Computed values

[HSE06@PBE] Al2PAs (P-4m2), +2.4% biaxial strain in the (001) plane: calculated minimum direct band gap = 1.948 eV
[PBE0@PBE] MgSnZn2O4 (No. 111): calculated minimum direct band gap = 2.331 eV